Computed values

crystal; system; theory; remark; result
the reaction SiI3OC(CH3)(CHC(CH3)(O))* → acac* + SiI3* on Si-terminated PtSi(011) (axes b < a < c); acac: acetylacetonate; harmonic transition-state theory on rev-vdW-DF2; "this method missed its lab check on barriers; only an estimate, as no saddle converged"; reactive sticking coefficient at 300 °C (log10) 0.0
HCN* → CN* + H* on Al/Ni-terminated NiAl(110) with 7.5 preadsorbed Al(CH3) per nm²; in-plane cell area 0.94 nm²; harmonic transition-state theory on RPBE//rev-vdW-DF2; "the barrier may be too high, as the path starts above the reactants' lowest state; the saddle has no imaginary mode on a rigid slab; the layer rearranges into a higher form than its reference, and a lower one may exist; may be too fast, as any rise to the separated fragments isn't counted"; log10 of the reactive uptake coefficient at 300 °C, excluding site blocking by the layer -22.8
the reaction AlH2I* → AlHI* + H* on Al/Rh-terminated RhAl(110); -; harmonic transition-state theory on r2SCAN+rVV10//rev-vdW-DF2; the same calculation in rev-vdW-DF2 missed its lab check on barriers; reactive sticking coefficient at 300 °C (log10) 0.0
the reaction HCOOH* → HCOO* + H* on Mo(110) precovered with 7.1 F per nm²; 1.12 nm² cell; harmonic transition-state theory on r2SCAN+rVV10//rev-vdW-DF2; "the same calculation in rev-vdW-DF2 missed its lab check on clean surfaces' barriers; the layer rearranges into a higher form than its reference, and a lower one may exist; any barrier to entering the layer is left out; further bonds break past the saddle"; log10 of the reactive uptake coefficient at 300 °C, excluding site blocking by the layer 0.0
reaction MoH2Cp2* → MoH2(cyclo[CCHCHCHCH])(Cp)* + H* on Si-terminated tetragonal MoSi2(112) precovered with 15.7 Si per nm²; in-plane cell area 1.65 nm²; harmonic transition-state theory on rev-vdW-DF2; "this method missed its lab check on clean surfaces' barriers; the barrier may be far too high, as the path may not begin at the reactant's lowest pose; the surface itself rearranges; the layer rearranges into a lower form than its reference; the search may have missed a lower arrangement of the layer; the layer is metastable; may be too fast, as any rise to the separated fragments isn't counted"; reactive sticking coefficient at 300 °C (log10) -5.8
reaction N2H4* → 2 NH2* on Ru(0001) precovered with 0.6 cymene per nm²; 1.59 nm² cell, cymene: p-cymene; harmonic transition-state theory on rev-vdW-DF2; "this method missed its lab check on clean surfaces' barriers; any barrier to entering the layer is left out"; log10 of the reactive uptake coefficient at 300 °C, excluding site blocking by the layer 0.0
the reaction O2* → 2 O* on Ir(111) precovered with 9.7 O per nm²; 1.03 nm² cell; harmonic transition-state theory on r2SCAN+rVV10//rev-vdW-DF2; "the same calculation in rev-vdW-DF2 missed its lab check on clean surfaces' barriers; the barrier may be too high, as the path starts above the reactants' lowest state; the layer rearranges into a higher form than its reference, and a lower one may exist; the search may have missed a lower arrangement of the layer; any barrier to entering the layer is left out"; log10 of the reactive uptake coefficient at 300 °C, excluding site blocking by the layer -3.3
Si2H6* → 2 SiH3* on Cl-precovered Rh(111) (6.0 Cl/nm²); in-plane cell area 1.01 nm²; harmonic transition-state theory on r2SCAN+rVV10//rev-vdW-DF2; "the same calculation in rev-vdW-DF2 missed its lab check on clean surfaces' barriers; the path may rise further; only an estimate, as no saddle converged; the slab's lower magnetic state isn't used; further bonds break past the saddle"; log10 of the reactive uptake coefficient at 300 °C, excluding site blocking by the layer -0.4
reaction Cu(hfac)2* → Cu(hfac)* + hfac* on Al-terminated θ-CuAl2(001) precovered with 15.9 Al per nm²; 1.83 nm² cell, hfac: hexafluoroacetylacetonate; harmonic transition-state theory on optB88-vdW//rev-vdW-DF2; "the same calculation in rev-vdW-DF2 missed its lab check on clean surfaces' barriers; may be too fast, as any rise to the separated fragments isn't counted"; reactive sticking coefficient at 300 °C (log10) 0.0
fragmentation of surface-bound SiI3N(CH3)2 into surface-bound N(CH3)2 and SiI3 on the Si-terminated (021) plane of C49-type TiSi2 (a shortest, b longest); -; harmonic transition-state theory on RPBE//rev-vdW-DF2; only an estimate, as no saddle converged; reactive sticking coefficient at 300 °C (log10) -23.2
the reaction Rh(acac)3* → Rh(acac)2* + acac* on Si-terminated MnP-type RhSi(011) (axes b < a < c) precovered with 2.5 N(CH3)2 per nm²; 1.58 nm² cell, acac: acetylacetonate; harmonic transition-state theory on optB88-vdW//rev-vdW-DF2; "the same calculation in rev-vdW-DF2 missed its lab check on clean surfaces' barriers; a lower path may have been missed; any barrier to entering the layer is left out; may be too fast, as any rise to the separated fragments isn't counted"; log10 of the reactive uptake coefficient at 300 °C, excluding site blocking by the layer -6.1
AlH2(CH2CHCH2)* → AlH2* + CH2CHCH2* on Al/Ir-terminated IrAl(110); -; harmonic transition-state theory on RPBE//rev-vdW-DF2; "the barrier may be far too high, as the path may not begin at the reactant's lowest pose; an earlier saddle may be higher"; reactive sticking coefficient at 300 °C (log10) 0.0